Calculations on Ga4AlP4As [I-4m2] with HSE yield a computed smallest direct gap of 2.110 eV.
With GGA-PBEsol, we obtain for tetragonal YC2 [I4/mmm] (+2% biaxial strain in the (001) plane) a DOS within ~0.2 eV of EF of 0.256 states/eV per atom, an average Fermi velocity of 9.334 10⁵ m/s, a strain energy of 8.715 meV/atom and an average in-plane stress (tensile positive) of 4.956 GPa.
With PBEsol+SOC, we obtain for trigonal Cd3HgSe2Te2 [P3m1, trigonal] a computed VBM–CBM gap of 0.00 eV.
Calculations on RhTeS2 [C2/m] with HISS yield a lowest ω_opt(Γ) (< 0 if imaginary) of -40.65 cm-1.
With r2SCAN+SOC, we obtain for Cd4MgZnSe5Te [Cm] (-3% biaxial strain in the (001) plane) a volume of 27.6 Å³/atom.
Calculations on orthorhombic Nb3Mo3NiAl [Pmm2, orthorhombic] with HSE (remark: doubtful: it includes the strain energy of another functional's geometry) yield a formation energy per atom of -0.06 eV/atom.
Calculations on orthorhombic IrPt3 [Cmmm, orthorhombic] with PBEsol+SOC yield a DOS within ~0.2 eV of EF of 1.523 states/eV per atom and an average Fermi velocity of 3.169 10⁵ m/s.
Calculations on SrZnSi [P63/mmc] with TM yield a formation energy per atom of -0.43 eV/atom.